DFT results

crystal  system  method  zero-point correction to Ea from the adsorbed state [eV]  ΔE_ZPE of the TS with respect to the separated reactants [eV]  ZPE shift of the initial-state adsorption energy (before reaction) [eV]  difference in zero-point energy between the product and the separated reactants (product minus reactants) [eV]
Si(001)-(2×1) with H on the surrounding sites and one subsurface Ge atom right under the reaction site  reaction Si2H6(g) → SiH3* + SiH3* (dissociative adsorption) at the two atoms of one dimer (bare Si and bare Si), 2.36 nm² cell  r2SCAN+rVV10  0.00  0.03  0.03  0.04